DFT results

The (010) surface plane of Ca₃Ga₄Al₂ intermetallic (C2/m, monoclinic) (4.4 Å thick layer) was studied in HSEsol, where its electron work function equals 2.7 eV.
the magnesium scandium manganese sulfide Mg₂Sc₂MnS₆ (C2/m, monoclinic) was studied in optPBE-vdW (remark: doubtful), where its average electron effective mass equals 0.62 m₀.
Within r2SCAN, CoPSe (001) (Pbca, orthorhombic) (5.5 Å thick layer) is found to have a surface energy σ of 0.6 J/m².
KClF₂ (112̄0) (R3̄m, rhombohedral) (6.5 Å thick layer) was studied in r2SCAN+D3(BJ)-ATM, where its surface energy σ equals 0.2 J/m².
The (101̄0) surface plane of MgYAu₂ intermetallic (P6₃/mmc, hexagonal) (4.0 Å thick layer) was studied in r2SCAN+SOC, where its electron work function equals 3.6 eV.
CoNiPt2 (P4/mmm) was studied in r2SCAN, where its mean density of states in a window of roughly ±0.4 eV centred on EF equals 0.898 states/eV per atom, its DOS spin polarization near EF equals -66.22 % and its largest on-site spin moment equals 2.200 Bohr magnetons.
A neutral vacant Ge site (site 4 of 4) in Ge₃Si₄ (I4̄m2, tetragonal) (28-atom cell, Ge-rich growth conditions) was studied in LDA (remark: doubtful: it includes the strain energy of another functional's geometry), where its formation energy E_f equals 3.5 eV.
An As-for-N substitution (site 5 of 8) in indium aluminum nitride InAl₇N₈ (Pm, monoclinic) (1-in-16 replacement) was studied in PET-OMAD-S (machine-learned potential), where its substitution energy E_sub equals 5.4 eV.
the hafnium copper telluride Hf₆CuTe₂ (P6̄2m, hexagonal) was studied in MACE-MPA-0 (machine-learned potential), where its wavenumber of the lowest-lying optical phonon at the Brillouin zone centre (negative if imaginary) equals 53.57 1/cm.
Within HISS, a neutral Cl vacancy in LiAgCl2 (I-42d) (32-atom cell) is found to have a calculated widest band gap in the vicinity of the Fermi level of 2.091 eV, a calculated energy gap between occupied and unoccupied states of 1.228 eV, a net magnetic moment of the simulation cell (spin only) of 1 Bohr magnetons and a largest on-site spin moment of 0.139 Bohr magnetons.
Within vdW-DF, a neutral vacant Cu site in Ti₄CuAl intermetallic (P4/mmm, tetragonal) (supercell of 24 atoms) (remark: doubtful: the average over energy may be far from the value at the Fermi level itself, and can even change the other way) is found to have a mean density of states in a window of roughly ±0.4 eV centred on EF of 0.989 states/eV per atom.
the zinc oxide ZnO (Pbca, orthorhombic) was studied in HSE06, where its calculated widest band gap in the vicinity of the Fermi level equals 2.566 eV and its calculated energy gap between occupied and unoccupied states equals 2.566 eV. In the lab, ZnO (P63mc) shows a band gap of 3.3 eV (298 K).
Within MACE-MPA-0 (machine-learned potential), AlB₃P₂As₂ (P3m1, trigonal) (remark: doubtful: it relaxed to a cell whose proportions differ from the given one's by over 8%) is found to have an atomic volume of 14 Å³ per atom.
the tungsten molybdenum carbide W₄MoC₅ (P6̄m2, hexagonal) was studied in HSE06, where its bulk modulus K equals 419 GPa.
Within r2SCAN+D3(BJ), AgP₂F₁₂ (P1̄, triclinic) is found to have an atomic volume of 12 Å³ per atom.
A neutral native Si interstitial in Ge₃Si₂ (I4̄m2, tetragonal) (supercell of 30 atoms) was studied in r2SCAN, where its largest host-atom relaxation distance equals 2.253 Å.